According to GGA-PBEsol, Ru8Co (I4/mmm) has an E_form of 0.5 eV/atom.

According to r²SCAN, RbAlP (C2/m) has an effective mass of electrons of 0.48 m_e.

At the SevenNet-0 (machine-learned potential) level, IrNi6Cu (P4/mmm) shows an incompressibility of 231 GPa.

According to PET-OMat-S (machine-learned potential), NaPb2Fe2N3 (C2/c) has a lowest zone-centre optic mode frequency (negative when imaginary) of 16.44 1/cm.

At the MACE-MPA-0 (machine-learned potential) level, Ca5Cd4Sn (P4/mmm) shows a volume per atom of 29 Å³ per atom.

At the HSE level, TaCo2 (Fd-3m) (at 6 GPa) shows a calculated bandgap of 0.0 eV.

According to r²SCAN, Sc7Ni2Te2 (Imm2) (-1.5% axial strain in the [100] direction) has a longest Ni bond length in the first coordination shell of 3.033 angstrom and a mean transverse strain ε_trans of 0.444 %.

At the rev-vdW-DF2 level, TiAg (P4/mmm) shows a calculated bandgap of 0.0 eV.

At the PET-OMat-S (machine-learned potential) level, Mg2SnO4 (C2/m) (+1.5% strain along the [100] axis, no transverse cell relaxation) shows a strain energy of 1.429 meV/atom and an axial stress under uniaxial loading (tensile positive) of 2.491 GPa.

At the HSE level, YNi2Ga (P63/mmc) (remark: doubtful: it includes the strain energy of another functional's geometry) shows an E_form of -0.6 eV/atom.

According to GGA-PBEsol, Cu2CdSiSe4 (I-42m) has an incompressibility of 70 GPa.

According to PBEsol+D3(BJ), Au2CdSiS3Se (Cm) has an effective mass of electrons of 0.40 m_e.

At the AM05 level, LaTiAl2O6 (P4/mmm) shows a net magnetization of 0.1 μ_B/atom.

At the optB88-vdW level, Nb4W (I4/m) shows a near-Fermi-level density of states (DOS, window half-width ≈ 0.2 eV) of 1.171 states/eV per atom.

According to r²SCAN, Ti5Cr3 (P4/mmm) has a volume per atom of 15 Å³ per atom.

At the MACE-MPA-0 (machine-learned potential) level, In4Bi (P-3m1) (+2.4% shear strain between [0001] and [11-20]) shows a strain energy of 0.172 meV/atom and a shear stress σ_s of 0.076 GPa.

According to HSE, tetragonal perovskite SrSnO3 (-3.6% strain along the [110] axis, no transverse cell relaxation) has an average nearest-neighbor distance of 2.128 angstrom, a smallest first-neighbour distance of oxygen of 1.991 angstrom and a longest O bond length in the first coordination shell of 2.054 angstrom.

At the rVV10 level, GeS2 (P42/nmc) (+3% axial strain in the [001] direction) shows a strain energy of 1.412 meV/atom and an axial stress under uniaxial loading (tensile positive) of 0.746 GPa.

According to r²SCAN, MoNb2C (Cmcm) (on the lattice of MoCr2C) has an average nearest-neighbor distance of 2.171 angstrom and a ⟨d_NN⟩ (Nb site, 2-fold coordination) of 2.157 angstrom.

At the LDA level, Ga2S2Te (Immm) (remark: doubtful: it includes the strain energy of another functional's geometry) shows an E_form of -0.4 eV/atom.

According to HSE, Hf2ZrTiO8 (C2/m) (ε_biax = +1.5% in the (001) plane, all other strains zero) has a calculated bandgap of 4.1 eV.

At the SevenNet-0 (machine-learned potential) level, CeNF (R-3m) shows a polycrystalline shear modulus in the Voigt-Reuss-Hill approximation of 51.19 GPa, an isotropic Young's modulus in the Voigt–Reuss–Hill (VRH) scheme of 134.6 GPa, a c11 of 201.5 GPa, a c12 of 99.25 GPa, a c13 of 79.64 GPa and a c33 of 176.7 GPa.

According to WC, Rb2SrSn2S4 (C2/m) (biaxially strained by +2% in the (001) plane) has a hole effective mass m_h* harmonically averaged over directions of 0.642 m_e.

At the GGA-PBEsol level, Sn6GeSi5 (P3m1) shows an E_form of 0.1 eV/atom.